At the rev-vdW-DF2//r2SCAN+rVV10 level, the reaction O-H* + Ta(NMe2)5 → O-Ta(NMe2)4* + HNMe2 (Ta(NMe2)5 = pentakis(dimethylamido)tantalum) at a full inhibitor layer of acetic acid (bound by AcOH + OH* → C2H3O2* + H2O; 3.4 per nm²), less one molecule per cell, on amorphous SiO2 with 4.1 OH per nm² (1.45 nm² cell) (remark: not checked against measurements; from a constrained structure, not a true saddle; one patch of a glass that a learned potential made; the slab has a lower form) shows a transition-state energy (relative to the separated reactants) of -0.37 eV, an activation barrier (from the adsorbed state) of 0.35 eV and a shift of the transition-state energy by the inhibitor (inhibited less uninhibited surface, each at its best site) of 0.72 eV. At the r2SCAN+rVV10 level, the reaction [C4H9S]* + Ru(EtCp)2 → EtCp* + [C4H9S]Ru(EtCp) (Ru(EtCp)2 = bis(ethylcyclopentadienyl)ruthenium) at a full inhibitor layer of butanethiol (bound by BuSH + OH* → C4H9S* + H2O; 5.6 per nm²), less one molecule per cell, on Cu2O(100) with a bridging OH density of 5.6 nm⁻², as a model of the native oxide on Cu (simulation cell cross-section 1.43 nm²) (remark: not checked against measurements; a structure isn't fully relaxed; a surface atom is drawn up, over an unknown barrier; from a constrained structure, not a true saddle) shows a transition-state energy (relative to the separated reactants) of 4.28 eV and an activation barrier (from the adsorbed state) of 4.99 eV. At the r2SCAN+rVV10 level, the reaction HfCp(NMe2)3 → C11H22HfN3* + H* (by C-H scission; HfCp(NMe2)3 = (cyclopentadienyl)tris(dimethylamido)hafnium) at a full inhibitor layer of aniline (bound by aniline → C6H6N* + ½ H2; 1.9 per nm²) on bare Ru(0001) (1.57 nm² cell) (remark: not checked against measurements) shows a transition-state energy (relative to the separated reactants) of -0.60 eV, an activation barrier (from the adsorbed state) of 0.56 eV, a shift of the transition-state energy by the inhibitor (inhibited less uninhibited surface, each at its best site) of 2.46 eV and a reaction energy (from the separated reactants to the adsorbed products) of -1.47 eV. According to r2SCAN on r2SCAN+rVV10 geometries, the reaction Si-H + NH3 → Si-NH2 + H2 of one molecule with one Si-H bond in hydrogenated amorphous silicon carbonitride (SiCN:H) with 39% H (modelled as Si36N22C28H54) (at one 1.47 Å bond picked as typical, with the attacked Si bonded to 1 H and 3 N, and the leaving H to 1 Si) (remark: barely checked against measurements; the glass is a bond-switching model; probably about 0.2 eV too low, to judge by coupled cluster on molecules) has a transition-state energy (relative to the free gas and the empty glass) of 1.96 eV and an activation barrier (from the molecule's lowest state beside the bond) of 2.22 eV. According to optB88-vdW//r2SCAN+rVV10, the reaction WCl5 → WCl4* + Cl* at a full inhibitor layer of aniline (bound by aniline → C6H6N* + ½ H2; 2.0 per nm²) on bare tungsten(110) (simulation cell cross-section 1.48 nm²) (remark: not checked against measurements; from a constrained structure, not a true saddle; the inhibitors move aside, over an unknown barrier) has a transition-state energy (relative to the separated reactants) of -3.47 eV and an activation barrier (from the adsorbed state) of 0.51 eV. According to optB88-vdW//r2SCAN+rVV10, the reaction MoOF4 → MoOF3* + F* at a full inhibitor layer of acetic acid (bound by AcOH + OH* → C2H3O2* + H2O; 5.4 per nm²), less one molecule per cell, on amorphous Al2O3 with 7.2 OH per nm² (1.11 nm² cell) (remark: not checked against measurements; one patch of a glass that a learned potential made; the reference layer relaxed to a lower form; the slab has a lower form) has a transition-state energy (relative to the separated reactants) of 0.39 eV, an activation barrier (from the adsorbed state) of 1.42 eV, a shift of the transition-state energy by the inhibitor (inhibited less uninhibited surface, each at its best site) of 0.93 eV and a reaction energy (from the separated reactants to the adsorbed products) of -0.03 eV. According to optB88-vdW//r2SCAN+rVV10, the reaction O-H* + Hf(NMe2)4 → O-Hf(NMe2)3* + HNMe2 (Hf(NMe2)4 = tetrakis(dimethylamido)hafnium) at a full inhibitor layer of butylphosphonic acid (bound by BuPO3H2 + OH* → PC4H10O3* + H2O; 3.3 per nm²) on OH-terminated amorphous HfO2 (6.7 OH nm⁻²) (simulation cell cross-section 1.19 nm²) (remark: not checked against measurements; from a constrained structure, not a true saddle; one patch of a glass that a learned potential made) has a transition-state energy (relative to the separated reactants) of 1.34 eV, an activation barrier (from the adsorbed state) of 2.39 eV and a shift of the transition-state energy by the inhibitor (inhibited less uninhibited surface, each at its best site) of 3.36 eV. According to r2SCAN+rVV10, the reaction HfCl4 → HfCl3* + Cl* at a full inhibitor layer of acetylacetone (enol) (bound by Hacac + OH* → C5H7O2* + H2O; 2.8 per nm²) on model of the native oxide film on cobalt, wurtzite CoO(0001) with bridging OH at a surface density of 5.7 nm⁻² (simulation cell cross-section 1.40 nm²) (remark: not checked against measurements; an unconfirmed saddle) has a transition-state energy (relative to the separated reactants) of -2.58 eV and a shift of the transition-state energy by the inhibitor (inhibited less uninhibited surface, each at its best site) of 0.18 eV. At the r2SCAN+rVV10 level, the reaction [C6H18NSi2]* + Ru(EtCp)2 → EtCp* + [C6H18NSi2]Ru(EtCp)* (Ru(EtCp)2 = bis(ethylcyclopentadienyl)ruthenium) at a full inhibitor layer of hexamethyldisilazane (bound by SiMe3(NHSiMe3) → Si2C6H18N* + ½ H2; 1.7 per nm²), less one molecule per cell, on pristine (100) surface of TiN (simulation cell cross-section 1.78 nm²) (remark: not checked against measurements; from a constrained structure, not a true saddle; its electronic state is in doubt) shows a transition-state energy (relative to the separated reactants) of 2.40 eV and an activation barrier (from the adsorbed state) of 3.73 eV. At the r2SCAN+rVV10 level, the reaction O-H* + HfCl4 → O-HfCl3* + HCl at a full inhibitor layer of (dimethylamino)trimethylsilane (bound by SiMe3(NMe2) + H* → SiC3H9* + C2H7N; 2.7 per nm²), less one molecule per cell, on amorphous MoO3 with 4.1 × 10¹⁴ OH/cm² (model of Mo native oxide) (simulation cell cross-section 1.46 nm²) (remark: not checked against measurements; a surface atom is drawn up, over an unknown barrier; an unconfirmed saddle; one patch of a glass that a learned potential made) shows a transition-state energy (relative to the separated reactants) of -0.49 eV, an activation barrier (from the adsorbed state) of 0.69 eV and a shift of the transition-state energy by the inhibitor (inhibited less uninhibited surface, each at its best site) of 0.19 eV. According to HSE06-D3(BJ)//r2SCAN+rVV10, the reaction O-H* + Ru(EtCp)2 → O-Ru(EtCp)* + EtCpH (Ru(EtCp)2 = bis(ethylcyclopentadienyl)ruthenium) at a full inhibitor layer of acetylacetone (enol) (bound by Hacac + OH* → C5H7O2* + H2O; 3.0 per nm²) on hydroxylated (-111) surface of monoclinic ZrO2, with 4.5 bridging OH groups per nm² (simulation cell cross-section 1.33 nm²) (remark: not checked against measurements; from a constrained structure, not a true saddle) has a transition-state energy (relative to the separated reactants) of 5.03 eV, an activation barrier (from the adsorbed state) of 5.73 eV and a shift of the transition-state energy by the inhibitor (inhibited less uninhibited surface, each at its best site) of 4.25 eV. According to optB88-vdW//r2SCAN+rVV10, the reaction HfCl4 → HfCl3* + Cl* at a full inhibitor layer of butanethiol (bound by BuSH → C4H9S* + ½ H2; 6.1 per nm²) on bare copper(111) (simulation cell cross-section 1.48 nm²) (remark: not checked against measurements; a higher saddle may lie on the way; an inhibitor lifts off the surface, over an unknown barrier; includes a rearrangement of the surface; the inhibitors move aside, over an unknown barrier) has a transition-state energy (relative to the separated reactants) of 1.74 eV, an activation barrier (from the adsorbed state) of 2.18 eV and a shift of the transition-state energy by the inhibitor (inhibited less uninhibited surface, each at its best site) of 2.45 eV. According to HSE06-D3(BJ)//r2SCAN+rVV10, the reaction N-H* + Mo(NMe2)4 → N-Mo(NMe2)3* + HNMe2 (Mo(NMe2)4 = tetrakis(dimethylamido)molybdenum) at a full inhibitor layer of acetylacetone (enol) (bound by Hacac + NH2* → C5H7O2* + NH3; 3.4 per nm²), less one molecule per cell, on amorphous Si3N4 with surface densities of 4.3 NH2 and 4.3 NH per nm² (simulation cell cross-section 1.16 nm²) (remark: not checked against measurements; its edge-sharing tetrahedra may be unusually reactive; one patch of a glass that a learned potential made; the slab has a lower form) has a transition-state energy (relative to the separated reactants) of 2.97 eV, an activation barrier (from the adsorbed state) of 3.52 eV, a shift of the transition-state energy by the inhibitor (inhibited less uninhibited surface, each at its best site) of 3.17 eV and a reaction energy (from the separated reactants to the separated products) of 1.03 eV. According to RPBE//r2SCAN+rVV10, the reaction Ru(C6H6)(chd) → C12H13Ru* + H* (by C-H scission; Ru(C6H6)(chd) = (benzene)(1,3-cyclohexadiene)ruthenium) on bare platinum(111) (simulation cell cross-section 1.07 nm²) (remark: r2SCAN+rVV10 missed its lab check on barriers; its electronic state is in doubt; the saddle may be that of another motion) has a transition-state energy (relative to the separated reactants) of 1.27 eV. According to PBE0-D3(BJ) on r2SCAN+rVV10 geometries, the reaction Si-OH + HCl → Si-Cl + H2O of one molecule with one Si-OH bond in SiO2 glass with six Si atoms per OH group (represented by Si36O75H6) (r(Si–O) = 1.62 Å, θ(Si–O–H) = 118°, one bond selected for low ETS, attacked Si CN = 4 (O), leaving O CN = 1 (H) + 1 (Si)) (remark: barely checked against measurements; the glass is a bond-switching model; probably about 0.2 eV too low, to judge by coupled cluster on molecules; a higher saddle may lie on the way) has a transition-state energy (relative to the free gas and the empty glass) of 0.66 eV and an activation barrier (from the molecule's lowest state beside the bond) of 1.20 eV. According to optB88-vdW//r2SCAN+rVV10, the reaction Mo(cht)(CO)3 → Mo(cht)(CO)3* (between the inhibitors; Mo(cht)(CO)3 = tricarbonyl(cycloheptatriene)molybdenum) at a full inhibitor layer of trimethoxy(propyl)silane (bound by Si(nPr)(OMe)3 → SiC5H13O2* + CH2O* + ½ H2; 2.0 per nm²) on bare molybdenum(110) (simulation cell cross-section 1.54 nm²) (remark: not checked against measurements; the inhibitors move aside, over an unknown barrier; the top may be a constrained point on the way into the layer) has a transition-state energy (relative to the separated reactants) of 0.33 eV and an activation barrier (from the adsorbed state) of 1.26 eV.